When AgRhS2 (R3m) is calculated with SCAN, the CBM effective mass is 0.29 mₑ.
When Zn$_{2}$CaSeO$_{6}$ (R3, rhombohedral) is calculated with PBEsol, the CBM effective mass is 0.33 mₑ.
When Ag$_{2}$Sr$_{2}$SeTeF$_{2}$ (P4mm, tetragonal) is calculated with r²SCAN, the CBM effective mass is 0.28 mₑ.
We ran LDA on the Cs-K-Zn-Bi compound Cs2K2ZnBi2 (R-3m) and found that its CBM effective mass is 0.19 mₑ.